Calculated properties

Formula, Symmetry, Case, experimental value, Method, Remark, Result
corundum-type Ti2O3, R-3c, (01-12) surface, "Ti2O3 (R-3c): work function = 3.9 eV (single crystal, (10-12) face, UHV cleaved)", r2SCAN, -, WF 2.93 eV
calcium magnesium orthosilicate olivine, -, -, "formation enthalpy = -528.7 kcal/mol (monticellite, single crystal, 298 K)", PBE0, -, E_form -3.08 eV/atom
NbTaTi4O13, P2/m, -, -, r2SCAN, -, E_form -3.18 eV/atom
potassium fluoroborate, P2_13, -, -, r2SCAN, -, net magnetic moment μ 0.00 μB per atom
AlZnSrF7, C2/c, -, -, r2SCAN, -, E_form -3.60 eV/atom
(112)-oriented CoVP surface, Pnma, -, -, r2SCAN, -, WF 4.49 eV
KSc4Zr6C9F2, R-3m, -, -, r2SCAN+rVV10, -, E_form -1.27 eV/atom
HoLiTe2, R-3m, -, -, r2SCAN, 4f moments left out, net magnetic moment μ 0.00 μB per atom
kyanite (Al2SiO5), -, -, "formation enthalpy = -2591.7 kJ/mol (kyanite, 298.15 K)", r2SCAN, -, E_form -3.22 eV/atom
Cu4GeO6, C2, -, -, r2SCAN+U+rVV10, -, bulk modulus 47 GPa
V2SrAs2O8, P4bm, -, -, r2SCAN+U, -, bulk modulus 41 GPa
SnTh2O5, P-3m1, -, -, r2SCAN, -, Wulff shape elongation 1; flatness of the equilibrium crystal habit 5.98; surface area fraction of the dominant form on the equilibrium crystal shape 75 %; Wulff-averaged surface energy 0.26 J/m^2; energy of formation of a 5 nm nanocrystal -3.373 eV/atom
(001)-oriented PtIr7B8Br surface, Pmmn, -, -, r2SCAN, -, surface energy 0.05 J/m^2
AuAg3Te2, I4_132, -, -, r2SCAN+rVV10, -, E_form -0.08 eV/atom
PdAg2S, Cmcm, (310) surface, -, r2SCAN, -, WF 4.51 eV
Sc2AuAgO4, R-3m, -, -, r2SCAN, -, volume per atom 13.8 Å³ per atom